{"compound": "Sc3Sb2Se", "space_group": "Immm", "method": "r2SCAN", "mean interband ε2 from 800 to 2500 nm": 6.9}
{"compound": "Nb1 Ni5 Sn5 Ti4", "space_group": "R3m, No. 160", "method": "r2SCAN", "reflectance (450 nm) [%]": 52, "reflectance (550 nm) [%]": 56, "reflectance (633 nm) [%]": 55, "reflectance (650 nm) [%]": 55}
{"compound": "Mn3 S8 Sc3", "space_group": "C2/m, No. 12", "method": "r2SCAN shifted to the HSE06 gap", "theoretical onset above band gap [eV]": 0.14, "onset of direct absorption at 10 per μm [eV]": 1.22, "direct absorption at 589 nm [per μm]": 10, "efficiency of an ideal solar cell 0.5 μm thick by direct absorption [%]": 28.1}
{"compound": "C15H20O2", "space_group": "Cc, No. 9", "method": "r2SCAN+rVV10 shifted to the HSE06 gap", "onset of direct absorption at 1 per μm [eV]": 5.07, "theoretical onset above band gap [eV]": 0.04, "onset of direct absorption at 10 per μm [eV]": 5.45, "direct absorption at 589 nm [per μm]": 0.00, "efficiency of an ideal solar cell 0.5 μm thick by direct absorption [%]": 0.0}